DFT results

Ni2Fe2Co2Pd (Pm) / EAM (force field) / speed of sound (shear waves, polycrystal): 2.355 km/s / Debye characteristic temperature from elastic data: 346.3 K
SrMgAg, (100)-oriented film, about 9 Å thick (on the ordered crystal's own axes), with Cu for the outermost Ag / PBEsol / D(E) averaged from about 0.2 eV below to about 0.2 eV above EF: 0.577 states/eV per atom
TaRh2Ga (P4/mmm), neutral vacancy on the gallium sublattice, 32-atom cell / r²SCAN+SOC / D(E) averaged from about 0.4 eV below to about 0.4 eV above EF: 0.548 states/eV per atom
Ba2Sr2O3 (Cmm2) / N12 (remark: doubtful: the gap is so narrow that the bands may be inverted) / effective mass of electrons: 0.28 m₀
cubic Mg2Si, substitutional palladium on the magnesium site, 1 in 32 / MACE-MPA-0 (machine-learned potential) / energy of substitution: -0.52 eV
zinc blende ZnPo, neutral fluorine in an interstitial position, 32-atom cell / HSE06 / theoretical largest energy gap near the Fermi level: 0.549 eV / theoretical electronic gap between occupied and empty levels: 0.000 eV
Cs3CoH6(110) (Fm-3m), 12.4 Å film / MS-B86bl / ionization potential (IP): 2.32 eV
Hf5Zn3(110) (P4/mmm), 6.8 Å film / PBEsol / work function φ: 4.21 eV
KLaFe2O6 (P4/mmm), neutral vacancy on the lanthanum sublattice, 40-atom cell / r2SCAN (remark: doubtful) / net spin magnetic moment per cell: 30.56 μ_B
Co2Pt (Pnma), neutral vacancy on the platinum sublattice, 24-atom cell, Co-rich / MACE-MPA-0 (machine-learned potential) / defect formation energy: 1.88 eV
Mg2NiSi (P63/mmc), (11-20) surface, 6.1 Å film / r2SCAN (remark: doubtful) / D(E) averaged from about 0.2 eV below to about 0.2 eV above EF: 0.394 states/eV per atom
CaYCu2Ga4(010) (Amm2), 10.6 Å film / r2SCAN / nearest-neighbor distance averaged over all atoms: 2.640 Å / film thickness (nucleus to nucleus): 9.089 Å / separation of the closest pair of atoms: 2.508 Å
ZnTa2O6 (P42/mnm), (001) surface, 9.2 Å film / AM05 / electron affinity: 4.71 eV
CoNi, (001)-oriented film, about 8 Å thick ({10-11} on the underlying hexagonal axes), with Ir for the outermost Co / HLE17 / D(E) averaged from about 0.2 eV below to about 0.2 eV above EF: 1.171 states/eV per atom / spin polarization ratio near the Fermi energy: -62.71 % / maximum local spin moment: 1.898 μ_B
Ca2SrFeO6 (I4/m) / vdW-DF (remark: doubtful: the run may have ended in a false, metastable or unconverged electronic or spin state) / D(E) averaged from about 0.4 eV below to about 0.4 eV above EF: 0.448 states/eV per atom / spin polarization ratio near the Fermi energy: 10.27 % / maximum local spin moment: 2.409 μ_B
BaScAuTe3 (P21/m), (010) surface, 13.0 Å film / rev-vdW-DF2 / theoretical bandgap: 0.96 eV
Sb2SeS2, freestanding sheet / LDA / ionization potential (IP): 5.39 eV
FrPbSb (C2/m), substitutional bismuth on the antimony site, 1 in 12 / r²SCAN+rVV10 / D(E) averaged from about 0.4 eV below to about 0.4 eV above EF: 0.186 states/eV per atom
GeSb4Se7 (P-3m1) / rev-vdW-DF2 / theoretical electronic gap between occupied and empty levels: 0.096 eV
GdRhSi (Pnma) / optPBE-vdW / theoretical bandgap: 0.00 eV
Zr3Se2Te4 (P-3m1), neutral Zr vacancy (next to 6 Te), 36-atom cell, from the pure elements / r²SCAN+D3(BJ) / defect formation energy: 5.46 eV
Sc3VRu4 (P4/mmm), substitutional zirconium on the scandium site (14-fold site), 1 in 12 / mBEEF (remark: doubtful) / D(E) averaged from about 0.4 eV below to about 0.4 eV above EF: 0.478 states/eV per atom
Y2PdGa(110) (P4/mmm), 12.4 Å film / LDA / work function φ: 3.68 eV
W3MoN4(110) (Pmn21), 8.1 Å film / r2SCAN / nearest-neighbor distance averaged over all atoms: 2.085 Å / film thickness (nucleus to nucleus): 6.843 Å / separation of the closest pair of atoms: 2.024 Å
Pu2Pt(010) (Pnma), 8.2 Å film / PBEsol / work function φ: 2.85 eV
Sn2GeSe3(11-20) (P3m1), 6.2 Å film / PBEsol / ionization potential (IP): 4.43 eV
PtPbBi6I12 (R-3), substitutional selenium on the iodine site (2-fold site), 1 in 24 / r²SCAN+D3(BJ) (remark: doubtful) / energy of substitution: 0.86 eV
YNb2B6 (P6/mmm) / r2SCAN / D(E) averaged from about 0.2 eV below to about 0.2 eV above EF: 0.226 states/eV per atom
NbMnNiGa (F-43m) / LDA / theoretical bandgap: 0.00 eV
NbTi5Si6 (Immm), neutral vacancy on the silicon sublattice (site 1 of 3), 24-atom cell / PBEsol / D(E) averaged from about 0.4 eV below to about 0.4 eV above EF: 0.673 states/eV per atom
CuMnSnSe4 (Imma), neutral vacancy on the copper sublattice, 28-atom cell, from the pure elements / AM05 (remark: doubtful: it includes the strain energy of another functional's geometry) / defect formation energy: -0.25 eV
CsMnF4 (P4/n), substitutional nickel on the manganese site, 1 in 4 / PBEsol / net spin magnetic moment per cell: 13 μ_B / maximum local spin moment: 3.174 μ_B